First-principles data

the reaction Si3H8* → SiH3SiH2* + SiH3* on Co/Si-terminated CoSi(100) precovered with 3.2 Me-amd per nm², 1.56 nm² cell, Me-amd: N,N'-dimethylacetamidinate by RPBE//rev-vdW-DF2 (remark: the layer has a lower arrangement that the search missed; the barrier may be far too high, as the path may not begin at the reactant's lowest pose; the barrier may be too low, as DFT didn't follow the whole path) -> E_a of the reverse step, with the products adsorbed apart as the reference 3.51 eV, apparent activation energy relative to the gas-phase reactant 4.31 eV
α-cristobalite SiO₂(101) slab with 4.9 single Si–OH groups per square nanometer of surface, reaction O-SiHCl2* + OH → O-SiCl2* + H2O (hydrogen abstraction by a radical; following O-H* + SiHCl3 → O-SiHCl2* + HCl; the grafted Si is bonded to one O of the surface), slab area 1.63 nm² per cell by r2SCAN+rVV10 (remark: not checked against measurements) -> E_rxn (non-interacting reactants to non-interacting products) -1.20 eV, reaction energy from isolated reactants to adsorbed products (before desorption) -1.63 eV, desorption energy of the gaseous byproduct 0.43 eV
the reaction Cu(P(CH3)3)(Cp)* → Cu(P(CH3)3)* + (Cp)* on Al-terminated θ-CuAl2(001) precovered with 15.9 Al per nm², 1.83 nm² cell by rev-vdW-DF2 (remark: the saddle has no imaginary mode on a rigid slab; the saddle is mainly another motion than the bond's breaking) -> transition-state Cu–C bond length for the bond being broken 2.27 angstrom, net adsorbate charge at the transition state from Bader analysis -1.04 e, zero-point energy contribution to the forward activation barrier -0.01 eV
COOH adsorbed on Ru(10-15) precovered with 2.4 Me-amd per nm², 1.69 nm² cell, Me-amd: N,N'-dimethylacetamidinate by rev-vdW-DF2 (remark: this method missed its lab check on clean surfaces) -> ΔE_f (vs. H₂O(g), CH₄(g), H₂(g)) 0.75 eV